A C atom (bonded to 3 C and Ru; one of 3 alike) of intact adsorbed (2,4-dimethylpentadienyl)(ethylcyclopentadienyl)ruthenium on dried amorphous SiO2, with strained, exposed Si and 1.4 free OH per nm² (coverage 0.69 per nm²) was studied in PBEsol ΔSCF on r2SCAN+rVV10 geometries (remark: not checked against measurements; one small patch, and a learned potential made the glass; the surface is metastable, as it has a lower form), where its core-level C 1s binding-energy shift (relative to C bonded to 3 C and Ru in gaseous Ru(EtCp)(dmpd), 1.42, 1.43, 1.50 and 2.23 Å from its heavy neighbours) equals 1.72 eV.